Calculations on the ordered Cd0.5Hg0.5S(100) surface (Pmn21) (8.3 Å thin film) with LDA yield an ionisation energy of 6.01 eV.

With vdW-DF2, we obtain for an ultrathin sheet of ordered GaTe0.5Se0.5 (R3m) (thickness of 2 layers) (remark: doubtful) an ionisation energy of 4.75 eV.

With LDA, we obtain for the SnSSe(110) surface (Imma) (8.0 Å thin film) an ionisation energy of 5.80 eV.

With HSE06, we obtain for a sheet of Na2ReIBr5 an ionisation energy of 7.34 eV.

With LDA, we obtain for an ultrathin sheet of BiSbS3 (R3m) (1 monolayer) an ionisation energy of 6.32 eV.

Calculations on the Mg3P2(111) surface (Pn-3m) (13.8 Å thin film) with r2SCAN yield an ionisation energy of 4.28 eV.

Calculations on the m-ZrO2(001) surface (5.2 Å thin film) with PBEsol yield an ionisation energy of 7.13 eV.

Calculations on the ordered TiSe0.5S0.5(100) surface (Imm2) (6.7 Å thin film) with PBE yield an ionisation energy of 3.88 eV.